DFT results

zinc-blende GaAs (space group F-43m), arsenic–vacancy defect pair (As_{Ga}–V_{Ga}), charge 0, spin 1/2, about C1 symmetry, nucleus: As with 4 Ga at 2.45 to 2.47 Å, 4.05 Å from the atom with the most spin | PBEsol on HSE06 geometries (remark: probably depends on the cell's size; the isotropic part lacks core polarization; in a test radical the isotropic part was over 25% off the all-electron value) | isotropic ⁷⁵As hyperfine coupling a: 16.0 MHz | axial ⁷⁵As hyperfine coupling b (A∥ = a + 2b): 13.9 MHz